Fe4CoNi (Pm)
functional: DFT-PBE
net magnetization: 2.07 μB/atom